At the HSE06 hybrid DFT level, a 2D sheet of MoS2 (moly disulfide) (uniaxial ε = +3% along the shortest lattice translation) (remark: doubtful: it includes the strain energy of another functional's geometry) shows an E(ε) − E(0) of 8.143 meV per atom. At the GW (G0W0@PBEsol) level, PbGe3Se4 [Pm] shows a calculated band gap Eg of 0.85 eV.